Formula & Space group & Method & Result \\
\hline
CoGe(BO3)2 & R-3 & r2SCAN+U & one-dimensional rms displacement of Co atoms at 298 K 0.065 Å; one-dimensional rms displacement of Ge atoms at 298 K 0.053 Å; one-dimensional rms displacement of B atoms at 298 K 0.063 Å; one-dimensional rms displacement of O atoms at 298 K 0.066 Å \\
AgYSrSe$_2$S & Cmcm, orthorhombic & r²SCAN & one-dimensional rms displacement of Ag atoms at 298 K 0.118 Å; one-dimensional rms displacement of Sr atoms at 298 K 0.119 Å; one-dimensional rms displacement of Y atoms at 298 K 0.091 Å; one-dimensional rms displacement of Se atoms at 298 K 0.097 Å; one-dimensional rms displacement of S atoms at 298 K 0.095 Å \\
SrAl4O7 & Pmn21 & r²SCAN & one-dimensional rms displacement of Sr atoms at 298 K 0.131 Å; one-dimensional rms displacement of Al atoms at 298 K 0.078 Å; one-dimensional rms displacement of O atoms at 298 K 0.100 Å \\
Na$_2$CdCl$_4$ (sodium cadmium chloride) & Pbam, orthorhombic & r²SCAN & one-dimensional rms displacement of Na atoms at 298 K 0.174 Å; one-dimensional rms displacement of Cd atoms at 298 K 0.131 Å; one-dimensional rms displacement of Cl atoms at 298 K 0.139 Å \\
LiSCN (lithium thiocyanate) & Pnma, orthorhombic & r2SCAN+rVV10 & one-dimensional rms displacement of Li atoms at 298 K 0.165 Å; one-dimensional rms displacement of C atoms at 298 K 0.121 Å; one-dimensional rms displacement of N atoms at 298 K 0.146 Å; one-dimensional rms displacement of S atoms at 298 K 0.132 Å \\
MgCoF$_6$ (magnesium cobalt fluoride) & R-3, rhombohedral & r2SCAN+U & one-dimensional rms displacement of Mg atoms at 298 K 0.086 Å; one-dimensional rms displacement of Co atoms at 298 K 0.073 Å; one-dimensional rms displacement of F atoms at 298 K 0.103 Å \\
NiZr$_2$S$_4$ (nickel zirconium sulfide) & Cm, monoclinic & r²SCAN & one-dimensional rms displacement of Ni atoms at 298 K 0.085 Å; one-dimensional rms displacement of Zr atoms at 298 K 0.077 Å; one-dimensional rms displacement of S atoms at 298 K 0.078 Å \\
Zr-Rh-Zn compound Zr$_4$RhZn & P4/mmm, tetragonal & r²SCAN & one-dimensional rms displacement of Zr atoms at 298 K 0.076 Å; one-dimensional rms displacement of Rh atoms at 298 K 0.103 Å; one-dimensional rms displacement of Zn atoms at 298 K 0.101 Å \\
CuPt-ordered Ga$_2$AsP & - & r²SCAN & one-dimensional rms displacement of Ga atoms at 298 K 0.087 Å; one-dimensional rms displacement of As atoms at 298 K 0.082 Å; one-dimensional rms displacement of P atoms at 298 K 0.080 Å \\
Mg$_2$RuO$_4$ (magnesium ruthenium oxide) & P4$_1$22, tetragonal & r²SCAN & one-dimensional rms displacement of Mg atoms at 298 K 0.071 Å; one-dimensional rms displacement of Ru atoms at 298 K 0.055 Å; one-dimensional rms displacement of O atoms at 298 K 0.072 Å \\
Y2Se3 & Fddd & r2SCAN+rVV10 & one-dimensional rms displacement of Y atoms at 298 K 0.093 Å; one-dimensional rms displacement of Se atoms at 298 K 0.095 Å \\
YAl & Cmcm & r²SCAN & one-dimensional rms displacement of Y atoms at 298 K 0.092 Å; one-dimensional rms displacement of Al atoms at 298 K 0.093 Å \\
Ca-Zn compound CaZn$_{11}$ & I4$_1$/amd, tetragonal & r²SCAN & one-dimensional rms displacement of Ca atoms at 298 K 0.097 Å; one-dimensional rms displacement of Zn atoms at 298 K 0.099 Å \\
NiGe3P4 & I-42m & r²SCAN & one-dimensional rms displacement of Ni atoms at 298 K 0.077 Å; one-dimensional rms displacement of Ge atoms at 298 K 0.079 Å; one-dimensional rms displacement of P atoms at 298 K 0.079 Å \\
Bi$_2$Ba$_2$O$_2$Te$_3$ & C2/m, monoclinic & r2SCAN+rVV10 & one-dimensional rms displacement of Ba atoms at 298 K 0.106 Å; one-dimensional rms displacement of Bi atoms at 298 K 0.106 Å; one-dimensional rms displacement of O atoms at 298 K 0.109 Å; one-dimensional rms displacement of Te atoms at 298 K 0.116 Å \\
SrCr$_2$SnO$_6$ (strontium chromium tin oxide) & R3, rhombohedral & r2SCAN+U & one-dimensional rms displacement of Sr atoms at 298 K 0.076 Å; one-dimensional rms displacement of Cr atoms at 298 K 0.055 Å; one-dimensional rms displacement of Sn atoms at 298 K 0.056 Å; one-dimensional rms displacement of O atoms at 298 K 0.072 Å \\
BaInP (barium indium phosphide) & Pnma, orthorhombic & r2SCAN+rVV10 & one-dimensional rms displacement of Ba atoms at 298 K 0.103 Å; one-dimensional rms displacement of In atoms at 298 K 0.100 Å; one-dimensional rms displacement of P atoms at 298 K 0.104 Å \\
Cs-Pb compound CsPb & I4$_1$/acd, tetragonal & r²SCAN & one-dimensional rms displacement of Cs atoms at 298 K 0.201 Å; one-dimensional rms displacement of Pb atoms at 298 K 0.175 Å \\
BaTi$_2$F$_{10}$ (barium titanium fluoride) & C2/c, monoclinic & r²SCAN & one-dimensional rms displacement of Ba atoms at 298 K 0.102 Å; one-dimensional rms displacement of Ti atoms at 298 K 0.090 Å; one-dimensional rms displacement of F atoms at 298 K 0.133 Å \\
CrWO$_3$ (chromium tungsten oxide) & P2$_1$/c, monoclinic & r2SCAN+U & one-dimensional rms displacement of Cr atoms at 298 K 0.062 Å; one-dimensional rms displacement of W atoms at 298 K 0.055 Å; one-dimensional rms displacement of O atoms at 298 K 0.075 Å \\
Zr-Mo-Co compound Zr$_9$Mo$_4$Co & P6$_3$/mmc, hexagonal & r²SCAN & one-dimensional rms displacement of Zr atoms at 298 K 0.081 Å; one-dimensional rms displacement of Mo atoms at 298 K 0.072 Å; one-dimensional rms displacement of Co atoms at 298 K 0.087 Å \\
RhSbSe & P213 & r²SCAN & one-dimensional rms displacement of Rh atoms at 298 K 0.060 Å; one-dimensional rms displacement of Sb atoms at 298 K 0.064 Å; one-dimensional rms displacement of Se atoms at 298 K 0.066 Å \\
NaBrO2·3H2O & P-1 & r2SCAN+rVV10 & one-dimensional rms displacement of Na atoms at 298 K 0.152 Å; one-dimensional rms displacement of H atoms at 298 K 0.198 Å; one-dimensional rms displacement of Br atoms at 298 K 0.194 Å; one-dimensional rms displacement of O atoms at 298 K 0.171 Å \\
MoNiP$_2$ (molybdenum nickel phosphide) & P6$_3$/mmc, hexagonal & r²SCAN & one-dimensional rms displacement of Mo atoms at 298 K 0.054 Å; one-dimensional rms displacement of Ni atoms at 298 K 0.069 Å; one-dimensional rms displacement of P atoms at 298 K 0.062 Å \\
Ta$_5$As$_4$ (tantalum arsenide) & I4/m, tetragonal & r²SCAN & one-dimensional rms displacement of Ta atoms at 298 K 0.057 Å; one-dimensional rms displacement of As atoms at 298 K 0.066 Å \\
Mn$_2$AlCr$_3$Se$_8$ (manganese aluminum chromium selenide) & R-3m, rhombohedral & r²SCAN & one-dimensional rms displacement of Mn atoms at 298 K 0.097 Å; one-dimensional rms displacement of Al atoms at 298 K 0.096 Å; one-dimensional rms displacement of Cr atoms at 298 K 0.083 Å; one-dimensional rms displacement of Se atoms at 298 K 0.088 Å \\
ZnFeF$_4$ (zinc iron fluoride) & Cmmm, orthorhombic & r2SCAN+U & one-dimensional rms displacement of Zn atoms at 298 K 0.088 Å; one-dimensional rms displacement of Fe atoms at 298 K 0.083 Å; one-dimensional rms displacement of F atoms at 298 K 0.111 Å \\
LiErSe$_2$ (lithium erbium selenide) & R-3m, rhombohedral & r²SCAN & one-dimensional rms displacement of Li atoms at 298 K 0.196 Å; one-dimensional rms displacement of Er atoms at 298 K 0.093 Å; one-dimensional rms displacement of Se atoms at 298 K 0.093 Å \\
Ca2TeO5 & C2/c & r²SCAN & one-dimensional rms displacement of Ca atoms at 298 K 0.081 Å; one-dimensional rms displacement of Te atoms at 298 K 0.058 Å; one-dimensional rms displacement of O atoms at 298 K 0.087 Å \\
B2 InPd & - & r²SCAN & one-dimensional rms displacement of Pd atoms at 298 K 0.121 Å; one-dimensional rms displacement of In atoms at 298 K 0.093 Å \\
WC-type molybdenum mononitride & P-6m2, hexagonal & r²SCAN & one-dimensional rms displacement of Mo atoms at 298 K 0.051 Å; one-dimensional rms displacement of N atoms at 298 K 0.068 Å \\
Bi$_2$GeTe$_4$ & R-3m, rhombohedral & r2SCAN+rVV10 & one-dimensional rms displacement of Bi atoms at 298 K 0.120 Å; one-dimensional rms displacement of Ge atoms at 298 K 0.144 Å; one-dimensional rms displacement of Te atoms at 298 K 0.104 Å \\